Computed values

With PBEsol, we obtain for LuFCl2 in C2/c a mean distance from the Lu site to its 2 nearest neighbours of 2.119 Å.